DFT results

| Formula | Symmetry | System | Theory | D(E) averaged from about 0.4 eV below to about 0.4 eV above EF [states/eV per atom] | Spin polarization around the Fermi energy [%] | M_tot per cell [μB] | Highest spin magnetic moment among all atomic sites [μB] |
|---|---|---|---|---|---|---|---|
| Hf₅CrN₆ | #10 | neutral Hf vacancy (VHf) (site 1 of 3), 24-atom cell | GGA-PBEsol | 0.280 | -9.10 | 3.919 | 1.912 |